* Eu6N3Br2F [P-3m1]: DFT-r2SCAN formation enthalpy -1.8 eV/atom
* SrCaHf2O6 [Imm2]: PBE0 computed minimum direct band gap 6.51 eV, ρ 7.26 g/cc, decomposition energy ΔE_d (compound minus competing phases) 20 meV atom⁻¹